Calculated properties

Formula & Case & Theory & Remark & Hf 4f7/2 BE shift from the substrate signal [eV] \\
\hline
pristine (001) facet of m-HfO2 & surface Hf atom (bonded to 5 O, and to 2 O of the adsorbate; 0.9 Å below the adsorbate-free surface's top heavy atom; one of 2 alike) beside reacted O3 (split into O2 (on Hf) and O (on Hf and O)), adsorption density 0.95 nm⁻² & PBEsol ΔSCF on r²SCAN+rVV10 geometries & its lab check passed, but had no case like this; the surface is metastable, as it has a lower form; other products may be lower; less sure for a transition metal in a compound & 0.08 \\